Formula & Case & Functional & Remark & Al(film)–Pd(electrode) contacts per unit interface area [per nm²] & min. contact length (film Al to electrode Pd) [Å] & Mean separation of film Al and electrode Pd atoms in contact across the interface [Å] \\
\hline
shorted capacitor of wurtzite Al$_{0.67}$Sc$_{0.33}$N (0001) between a platinum (111) bottom electrode and a palladium (111) top electrode & 8 cation planes thick, ordered alloy with zigzag chains of the rarer cation, fcc Pt and fcc Pd strained to fit the film, abrupt single-domain model, polarized away from the top interface, at the interface that the polarization points away from & r2SCAN+rVV10 & not checked against measurements & 21.7 & 2.97 & 3.00 \\